compound; symmetry; method; electrical resistivity due to phonon scattering at room temperature in the direction of highest conductivity, calculated with r²SCAN [μΩ·cm]; ρ_max/ρ_min over crystal directions in r2SCAN; r2SCAN electron-phonon resistivity at 77 K in the Ziman approximation [μΩ·cm]; phonon-limited temperature coefficient of resistivity α (r2SCAN, 300 K) [% per K]; Drude mean free time of electrons at room temperature from the r2SCAN functional [fs]; unscreened plasma frequency ωp from the r²SCAN functional [eV]
LiPd; R-3m; r2SCAN; 2.30; 4.45; 0.49; 0.37; 40.7; 6.22